rev-vdW-DF2 predicts that tetragonal Bi₂O₂BrI (P4mm, #99) (remark: doubtful) has a hole mass (harmonic mean over directions) of 0.702 m_e.
TASK predicts that FeInF6 (R-3) (remark: not the ground state) has a magnetic moment of 0.6 μB per atom.
DFT-r2SCAN gives rhombohedral Sn₂SiGe₂ (R3m, #160) (8 GPa) a change in volume of -10.39 %.
DFT-PBEsol predicts that W2Ru2CN (Pm) (remark: without LO-TO splitting) has a highest zone-center phonon of 632 cm⁻¹.
DFT-PBEsol gives orthorhombic intermetallic VRu₂ (Immm, #71) ((100) plane strained biaxially by +0.8%) a lowest optical phonon at the zone centre (negative if imaginary) of 84.52 cm⁻¹.
DFT-HSE06 gives rhombohedral lead zinc selenide (PbZn₃Se₄) (R3m, #160) a calculated band gap of 1.4 eV.
DFT (LDA) predicts that TaGe2 (P4/nmm) has a density of states within about 0.2 eV of the Fermi level of 0.386 states/eV per atom.
PET-OMat-S (machine-learned potential) gives tetragonal copper mercury gallium selenide (CuHg₂GaSe₄) (I4̄, #82) a volume of 26 Å³ per atom.